Calculated properties

We ran r2SCAN+rVV10 on InGaAlSb<sub>3</sub> (space group Imm2, orthorhombic) and found that its mean Bader basin volume (In) is 26.6 Å³, its mean Bader basin volume (Ga) is 21.0 Å³, its mean Bader basin volume (Al) is 10.4 Å³ and its mean Bader basin volume (Sb) is 42.0 Å³.
We ran r2SCAN on Ir<sub>2</sub>TaAl (space group P4/mmm, tetragonal) and found that its mean Bader basin volume (Ir) is 20.8 Å³, its mean Bader basin volume (Ta) is 12.7 Å³ and its mean Bader basin volume (Al) is 4.2 Å³.
We ran r2SCAN+rVV10 on La<sub>4</sub>GeSbS<sub>2</sub> (space group P2/m, monoclinic) and found that its mean Bader basin volume (La) is 23.6 Å³, its mean Bader basin volume (Ge) is 36.5 Å³, its mean Bader basin volume (Sb) is 40.8 Å³ and its mean Bader basin volume (S) is 30.6 Å³.
We ran r2SCAN+U on Cs2Pu3O6 (space group C2/m) and found that its mean Bader basin volume (Cs) is 34.1 Å³, its mean Bader basin volume (Pu) is 18.6 Å³ and its mean Bader basin volume (O) is 16.7 Å³.
We ran r2SCAN on CsNa<sub>3</sub>Hg (space group P2<sub>1</sub>/m, monoclinic) and found that its mean Bader basin volume (Cs) is 56.0 Å³, its mean Bader basin volume (Na) is 26.0 Å³ and its mean Bader basin volume (Hg) is 80.8 Å³.
When Li<sub>3</sub>Sc(BO<sub>3</sub>)<sub>2</sub> (space group P2<sub>1</sub>/c, monoclinic) is calculated with r2SCAN, the mean Bader basin volume (Li) is 3.1 Å³, the mean Bader basin volume (Sc) is 8.3 Å³, the mean Bader basin volume (B) is 1.5 Å³ and the mean Bader basin volume (O) is 15.7 Å³.
When Na<sub>2</sub>Th(PO<sub>4</sub>)<sub>2</sub> (space group C2/c, monoclinic) is calculated with r2SCAN, the mean Bader basin volume (Na) is 9.1 Å³, the mean Bader basin volume (Th) is 16.8 Å³, the mean Bader basin volume (P) is 2.7 Å³ and the mean Bader basin volume (O) is 15.2 Å³.
We ran r2SCAN on gallium arsenide and found that its mean Bader basin volume (Ga) is 16.7 Å³ and its mean Bader basin volume (As) is 28.8 Å³.
When Li2Cu2US4 (space group C2/m) is calculated with r2SCAN, the mean Bader basin volume (Li) is 4.3 Å³, the mean Bader basin volume (Cu) is 13.0 Å³, the mean Bader basin volume (U) is 19.0 Å³ and the mean Bader basin volume (S) is 28.8 Å³.
We ran r2SCAN on Na<sub>2</sub>Ho<sub>2</sub>B<sub>2</sub>TeO<sub>10</sub> (space group P2<sub>1</sub>/c, monoclinic) and found that its mean Bader basin volume (Na) is 8.7 Å³, its mean Bader basin volume (Ho) is 12.9 Å³, its mean Bader basin volume (B) is 1.5 Å³, its mean Bader basin volume (Te) is 8.4 Å³ and its mean Bader basin volume (O) is 14.8 Å³.
We ran r2SCAN on Y<sub>3</sub>Ni<sub>4</sub>Ga<sub>4</sub> (space group I-43m, cubic) and found that its mean Bader basin volume (Y) is 16.8 Å³, its mean Bader basin volume (Ni) is 15.2 Å³ and its mean Bader basin volume (Ga) is 20.2 Å³.
We ran r2SCAN on CrFe6Ge (space group P4/mmm) and found that its mean Bader basin volume (Cr) is 10.9 Å³, its mean Bader basin volume (Fe) is 11.7 Å³ and its mean Bader basin volume (Ge) is 14.5 Å³.